According to DFT-LDA, Fe6BSi2 (space group P31m) has an average DOS within approximately ±0.4 eV of the Fermi level of 0.827 states/eV per atom, a spin polarization P close to the Fermi level of -39.40 % and a largest local spin magnetic moment μ_spin of 2.023 μB.

At the r2SCAN meta-GGA level, the (100) surface of SrAuIn (space group Pnma) (11.5 Å film) shows a nearest-neighbor distance averaged over all atoms of 2.947 angstrom, a film thickness (nucleus to nucleus) of 11.13 angstrom and a minimum nearest-neighbour distance of 2.716 angstrom.